DFT results

Crystal  Space group  Method  Remark  Energy of mixing from CaTaNO2 and ZnTaNO2 in the I4/mcm structure [meV/atom]
CaZnTa2N2O4  I-42m  BLYP  doubtful: it includes the strain energy of another functional's geometry  -3.429